Tm2Ge2O7 (space group P41212) by r2SCAN shifted to the HSE06 gap (remark: 4f levels left out) → onset of direct absorption at 1 per μm 5.83 eV, calculated onset above band gap 0.04 eV, onset of direct absorption at 10 per μm 6.69 eV, direct absorption at 589 nm 0.00 per μm, efficiency of an ideal solar cell 0.5 μm thick by direct absorption 0.0 %
Sc2RuIr3Si4 (space group P-4m2) by r2SCAN → nearest neighbours (Ir–Si) 2.32 Å, nearest neighbours (Ru–Si) 2.37 Å, nearest neighbours (Sc–Si) 3.10 Å